Simulation summary

NiCu2 in Cmcm | DFT-r2SCAN | Debye temperature from elastic constants: 400.9 K
orthorhombic ScCoBC in Pmc2<sub>1</sub> | MACE-MPA-0 (machine-learned potential) | Debye temperature from elastic constants: 634.1 K
rhombohedral CsCoS<sub>2</sub> in R3m, on the lattice of CsIrS2 | DFT-PBEsol | Debye temperature from elastic constants: 301.7 K
CaC<sub>2</sub>-II in C2/c, on the lattice of EuC2 | DFT-r2SCAN | Debye temperature from elastic constants: 305.7 K
orthorhombic SrPdPt<sub>2</sub>O<sub>6</sub> in Cmmm | DFT-r2SCAN | Debye temperature from elastic constants: 374.6 K
tetragonal Hf<sub>2</sub>Pt<sub>2</sub>GaBi in P-4m2 | DFT-r2SCAN | Debye temperature from elastic constants: 257.2 K
orthorhombic BaCa<sub>2</sub>Al in Cmcm | DFT-r2SCAN | Debye temperature from elastic constants: 200.9 K
orthorhombic La<sub>4</sub>Au<sub>3</sub>Pb in Pmm2 | DFT-r2SCAN | Debye temperature from elastic constants: 138.7 K
orthorhombic CoGe<sub>2</sub> in Cmce | DFT-PBEsol | Debye temperature from elastic constants: 421.7 K
tetragonal Y<sub>2</sub>CuAl in P4/mmm | DFT-PBEsol | Debye temperature from elastic constants: 327.0 K
monoclinic In<sub>5</sub>P<sub>3</sub>As<sub>2</sub> in C2 | PET-OMat-S (machine-learned potential) | Debye temperature from elastic constants: 269.1 K
tetragonal Ti<sub>2</sub>MoNi in P4/mmm | DFT-r2SCAN | Debye temperature from elastic constants: 350.3 K
hexagonal NaTaO<sub>2</sub> in P6<sub>3</sub>/mmc | DFT-PBEsol | Debye temperature from elastic constants: 528.5 K
Nb6AgPd3 in Amm2 | DFT-r2SCAN | Debye temperature from elastic constants: 325.8 K
orthorhombic MgCd<sub>2</sub>SSe<sub>2</sub> in Imm2 | vdW-DF2 | Debye temperature from elastic constants: 203.5 K
Cu2CdSnTe4 in Aem2 | DFT-r2SCAN | Debye temperature from elastic constants: 176.8 K
Rb2CaF2I2 in I4/mmm | DFT-r2SCAN | Debye temperature from elastic constants: 196.6 K
orthorhombic CrSbO<sub>4</sub> in Cmmm | DFT-r2SCAN | Debye temperature from elastic constants: 665.8 K
Ti2InSi in P4/mmm | DFT-PBEsol | Debye temperature from elastic constants: 372.8 K
tetragonal MnPb<sub>2</sub> in I4/mcm | DFT-r2SCAN (remark: not the ground state; doubtful) | Debye temperature from elastic constants: 158.3 K
HfPtO4 in I41md | DFT-PBEsol | Debye temperature from elastic constants: 414.1 K
Mo3Rh4Ni in Cmm2 | DFT-PBEsol | Debye temperature from elastic constants: 435.7 K
trigonal InAl<sub>3</sub>P<sub>3</sub>As in P3m1 | DFT-r2SCAN | Debye temperature from elastic constants: 424.1 K
tetragonal Ta<sub>2</sub>WAl in P4/mmm | DFT-r2SCAN | Debye temperature from elastic constants: 335.3 K
tetragonal Ba<sub>5</sub>Bi<sub>2</sub>OSe in P4/mmm, on the lattice of Ba5Bi2OTe | DFT-PBEsol | Debye temperature from elastic constants: 179.3 K
monoclinic Li<sub>2</sub>MgY<sub>3</sub>S<sub>6</sub> in C2/m | DFT-r2SCAN | Debye temperature from elastic constants: 416.7 K
tetragonal MgCu<sub>2</sub>SiS<sub>4</sub> in I-42m | DFT-r2SCAN | Debye temperature from elastic constants: 382.1 K
rhombohedral Mg<sub>2</sub>HgZnSe<sub>4</sub> in R3m | DFT-PBEsol | Debye temperature from elastic constants: 204.4 K
tetragonal FrMnAs in P4/nmm | DFT-PBEsol | Debye temperature from elastic constants: 107.0 K
cubic KLaTi<sub>2</sub>O<sub>6</sub> in Fm-3m | MACE-MPA-0 (machine-learned potential) | Debye temperature from elastic constants: 657.2 K
monoclinic La<sub>4</sub>Al<sub>3</sub>Ga in C2/m | DFT-HSE06 | Debye temperature from elastic constants: 283.1 K
triclinic PbCd<sub>2</sub>ZnSe<sub>4</sub> in P1, P1 order with 58% unlike pairs | PET-OMat-S+D3(BJ) (machine-learned potential) | Debye temperature from elastic constants: 152.1 K